Simulation summary

- a-InGaZnO (In:Ga:Zn = 1:3:2), O atom (bonded to 2 In and 2 Ga at 1.83 to 2.30 Å), quenched sample no. 5, free of defects: DFT (r2SCAN) (remark: such values missed their lab check; a learned potential made the glass) NQCC C_Q for ¹⁷O 1.50 MHz, asymmetry parameter η of the electric field gradient tensor 0.80
- surface-bound CH2NH on silicon-terminated CoSi2(111): detailed balance with unit sticking on r2SCAN+rVV10//rev-vdW-DF2 (remark: the same calculation in rev-vdW-DF2 missed its lab check on binding energies) log10 of the desorption rate constant in s⁻¹ at 200 °C -1.5, log10 of the desorption rate constant in s⁻¹ at 300 °C 1.9, log10 of the desorption rate constant in s⁻¹ at 400 °C 4.2
- amorphous-phase SiO2, reaction Si-O + CH3OH → Si-OCH3 + H-O of one molecule with one Si-O bond, product state for one 1.63 Å Si–O bond chosen for a low-energy transition state, attacked Si bonded to 4 O, leaving O bonded to 2 Si with a bond angle of 125°: r2SCAN+rVV10 (remark: a learned potential made the glass) net charge on the attacked Si by Bader partitioning 3.24 e, atoms-in-molecules (AIM) net charge of the leaving oxygen -1.49 e, atoms-in-molecules (AIM) net charge of the molecule's oxygen -1.38 e, Bader charge of the transferred hydrogen 0.68 e
- a-InGaZnO4 (cooling rate 3 K/ps), Ga atom (bonded to 5 O; 3.26 Å from the defect) at interstitial H (charge -1; as a hydroxyl; nearest metals Zn at 2.4 Å, Ga at 2.5 Å, In at 2.6 Å, In at 2.7 Å and Zn at 3.0 Å): HSE06 on r2SCAN geometries (remark: such values missed their lab check; a learned potential made the glass; it may ionize in a larger cell; metals trap two of the electrons, and in HSE06 such forms are almost never as stable as charge +1; includes a lasting rearrangement of the glass) ⁷¹Ga C_Q -20.2 MHz